First-principles data

## amorphous SiO2 with 4.1 OH per nm², reaction [C2H3O2]* + Ru(C6H6)(chd) → [C2H3O2]Ru(C6H6)* + chd (Ru(C6H6)(chd) = (benzene)(1,3-cyclohexadiene)ruthenium) at a full inhibitor layer of acetic acid (bound by AcOH + OH* → C2H3O2* + H2O; 3.4 per nm²), 1.45 nm² cell, gas at 10 Pa
transition-state theory on r2SCAN+rVV10 results
remark: not checked against measurements; from a constrained structure, not a true saddle; one patch of a glass that a learned potential made; the products lie above the transition state; the slab has a lower form; with estimated vibrations
log10 of the site-normalized net reaction rate in s⁻¹ at 150 °C, with competing channels neglected: -29.8
log10 of the site-normalized net reaction rate in s⁻¹ at 250 °C, with competing channels neglected: -24.4
log10 of the site-normalized net reaction rate in s⁻¹ at 350 °C, with competing channels neglected: -20.7